{"formula": "Ge_Zn-doped Zn2SnO4 (P4122) at 3.12% Zn-site occupancy, 7.7×10²⁰ cm⁻³", "case": "neutral dopant in a periodic supercell, site coordinated by 6 O, undoped r2SCAN lattice parameters, site symmetry 2, without SOC", "xc": "DFT-r2SCAN", "remark": "not checked against measurements; another form is close in energy, and other methods may prefer it; the Fermi level is uncertain", "EF − EC [eV]": 1.384}
{"formula": "antimony-doped diamond (Fd-3m, 3.12% of C sites substituted, 5.5×10²¹ cm⁻³)", "case": "periodic dopants in charge state q = 0, undoped lattice parameters from r2SCAN, w/o SOC", "xc": "DFT-r2SCAN", "remark": "not checked against measurements; the Fermi level is uncertain", "EF − EC [eV]": 0.546}